DFT results

tetragonal Pd-Ga-Al compound PdGaAl(100) surface [#107], 8.3 Å thick layer; SevenNet-l3i5 (machine-learned potential); surface energy: 1.0 J/m²
orthorhombic La-Gd-Pt-Mg compound La5GdPtMg2 [#38]; DFT (PBEsol); density: 6.787 g/cm³; mean distance to the nearest neighbour: 3.169 Å; lattice constant a: 3.688 Å; lattice constant b: 15.89 Å; lattice constant c: 9.145 Å; mean distance from La to its 2 nearest neighbours: 3.129 Å